## N dangling bond (backed by two Si) near the interface of Si3N4 on GaN(1-100), z = 3.4 Å into amorphous Si₃N₄, with z = 0 at interface 2
HSE06 hybrid DFT results
remark: one site in one model
net spin polarization N↑ − N↓ in charge state +1: 0.00 μ_B
closest-neighbor bond length of the N atom, to another N, charge state +1: 1.494 angstrom
atomic charge of N in the intrinsic atomic orbital basis, charge state +1: -0.75 e

## O on C's site with added H near the interface of nitrided SiO2 on the polar faces of 4H-SiC, Si-face 4H-SiC(0001)/nitrided SiO₂ interface 1, 3.3 Å on the 4H-SiC side
HSE06 hybrid DFT results
remark: one site in one model
net spin polarization N↑ − N↓ in charge state 0: 1 μ_B
Hirshfeld spin population of the most spin-polarized atom, Si, charge state 0: 0.27 μ_B